Calculated properties

Calculations on a neutral Ag_Au center (next to 1 Ag and 7 In) in Ag2Au3In4 (space group P3m1) (supercell of 36 atoms) with HSEsol yield a N(E) within ~0.4 eV of EF of 0.304 states/eV per atom.
With rev-vdW-DF2, we obtain for Zr2Ti3C5 (space group Immm) a N(E) within ~0.4 eV of EF of 0.167 states/eV per atom.
With HSE12, we obtain for MoN6Nb5 (space group P-31m) a N(E) within ~0.4 eV of EF of 0.269 states/eV per atom.
With rVV10, we obtain for Mo3NbS3Se5 (space group Cm) a N(E) within ~0.4 eV of EF of 0.366 states/eV per atom.
With DFT (PBEsol), we obtain for a neutral V_Co center (next to 8 Co and 4 Zn) in Co3Zn (space group P4/mmm) (supercell of 32 atoms) a N(E) within ~0.4 eV of EF of 1.030 states/eV per atom, a spin polarisation near the Fermi level of -56.49 %, a total spin moment per cell of 33.66 Bohr magnetons and a largest atomic spin magnetic moment of 1.715 Bohr magnetons.
With HISS, we obtain for a neutral C_Co center in CCo2MgRh (space group P4/mmm) (supercell of 30 atoms) (remark: doubtful: the run may have ended in a false, metastable or unconverged electronic or spin state) a N(E) within ~0.4 eV of EF of 0.188 states/eV per atom, a spin polarisation near the Fermi level of 8.60 %, a total spin moment per cell of 17.45 Bohr magnetons and a largest atomic spin magnetic moment of 1.817 Bohr magnetons.
Calculations on a Ru_Au center in δ-AuSn (1 of 16 replaced) with HSE06 hybrid DFT yield a N(E) within ~0.4 eV of EF of 0.303 states/eV per atom.
With r2SCAN meta-GGA, we obtain for a neutral Ga_Pd center in AlGa3Ni3Pd (space group R3) (supercell of 32 atoms) a N(E) within ~0.4 eV of EF of 0.227 states/eV per atom.
Calculations on a neutral Rh_Ni center in Ga2NiRh4Y (space group P4/mmm) (supercell of 32 atoms) with r2SCAN meta-GGA yield a N(E) within ~0.4 eV of EF of 0.524 states/eV per atom, a spin polarisation near the Fermi level of -32.77 %, a total spin moment per cell of 6.243 Bohr magnetons and a largest atomic spin magnetic moment of 1.042 Bohr magnetons.
Calculations on AgCu2 (space group Cm) with vdW-DF2 yield a N(E) within ~0.4 eV of EF of 0.289 states/eV per atom.
Calculations on a neutral Sc vacancy (3-fold site) in Sc3Si (space group Pnma) (32-atom cell) with MGGAC yield a N(E) within ~0.4 eV of EF of 0.967 states/eV per atom.
Calculations on Mo-site vanadium in beta-B2Mo (space group R-3m) (1 of 8 replaced) with HSE06 hybrid DFT yield a N(E) within ~0.4 eV of EF of 0.260 states/eV per atom.
Calculations on InRu2Zn11 (space group Pmma) (middle pair) with optB88-vdW yield a N(E) within ~0.4 eV of EF of 0.378 states/eV per atom.
With rev-vdW-DF2, we obtain for AlAu (space group P-31m) a N(E) within ~0.4 eV of EF of 0.203 states/eV per atom.
With HSE06 hybrid DFT, we obtain for a neutral V_Ta center in NbRu6Ta2Ti3 (space group I4/mmm) (supercell of 24 atoms) a N(E) within ~0.4 eV of EF of 0.250 states/eV per atom.
With v2-sregTM, we obtain for a neutral V_Pt center (site 1 of 4) in Hf2Pt9Sb (space group P4/mmm) (supercell of 24 atoms) a N(E) within ~0.4 eV of EF of 0.386 states/eV per atom.
Calculations on Al3FeZr2 (space group P6_3/mmc) with HSE06 hybrid DFT (remark: not the ground state) yield a N(E) within ~0.4 eV of EF of 0.544 states/eV per atom, a spin polarisation near the Fermi level of 6.13 % and a largest atomic spin magnetic moment of 2.969 Bohr magnetons.
Calculations on a Ti_Sc center in GaNi2Sc (space group Fm-3m) (1 of 8 replaced) with TM yield a N(E) within ~0.4 eV of EF of 0.665 states/eV per atom.
Calculations on a neutral V_Pd center (next to 2 Ni, 2 Pd and 8 Pt) in NiPd3Pt4 (space group C2/m) (supercell of 32 atoms) with DFT (PBEsol) yield a N(E) within ~0.4 eV of EF of 1.492 states/eV per atom, a spin polarisation near the Fermi level of -15.44 %, a total spin moment per cell of 6.501 Bohr magnetons and a largest atomic spin magnetic moment of 0.792 Bohr magnetons.
Calculations on a Bi_Ge center in Ge2Mo3Si4 (space group I4/mmm) (25% Bi substitution) with DFT (PBEsol) yield a N(E) within ~0.4 eV of EF of 0.225 states/eV per atom.
With DFT (PBEsol), we obtain for Ba2CaMnO6 (space group Fm-3m) a N(E) within ~0.4 eV of EF of 0.622 states/eV per atom, a spin polarisation near the Fermi level of 57.82 % and a largest atomic spin magnetic moment of 1.132 Bohr magnetons.
With DFT (PBEsol), we obtain for a N_O center (next to 4 Nd) in Nd2O7Ru2 (space group I4_1/amd) (1 of 28 replaced) a N(E) within ~0.4 eV of EF of 1.600 states/eV per atom, a spin polarisation near the Fermi level of 60.70 %, a total spin moment per cell of 20.74 Bohr magnetons and a largest atomic spin magnetic moment of 2.772 Bohr magnetons.
Calculations on a neutral v_Ir center in Ir2VW (space group P4/mmm) (supercell of 32 atoms) with HSE03 yield a N(E) within ~0.4 eV of EF of 0.604 states/eV per atom.
Calculations on a neutral Pt_Ta center in FePtTa4 (space group P4/mcc) (supercell of 24 atoms) with HSE06 hybrid DFT yield a N(E) within ~0.4 eV of EF of 0.618 states/eV per atom.